First-principles data

At the DFT-PBEsol level, Zn₄MgTe₂Se₃ in No. 1 shows a highest zone-centre vibration of the computed cell of 286.8 cm⁻¹, an energy of mixing from MgZn4Se5 and MgZn4Te5 in the I-4 structure of 17.05 meV/atom and a hole mass (harmonic mean over directions) of 0.270 m_e. According to DFT-r2SCAN, W₇Mo in No. 123 has a resistivity from phonons at 300 K (in the basal plane) of 5.723 μΩ cm, a resistivity from phonons at 300 K (along c) of 5.678 μΩ cm, an electron-phonon coupling constant λ of 0.265 and an electrons' mean free path at 300 K of 17.71 nm.